Simulation summary

r²SCAN gives La-doped InGaZnO4 (R3m, 11.1% of Zn sites substituted, 1.4×10²¹ cm⁻³) (crystal with Ga and Zn in separate layers, periodic array of neutral dopants, at the undoped r2SCAN lattice, site symmetry m) (remark: not checked against measurements; the cell's shape limits the site symmetry) a mean nearest-neighbor distance of La of 2.246 Å, a shortest nearest-neighbor distance of La of 2.201 Å, a longest nearest-neighbor distance of La of 2.265 Å, a displacement of La from the lattice site of 0.12 Å and a mean nearest-neighbor distance of the replaced atom in the undoped host of 1.987 Å.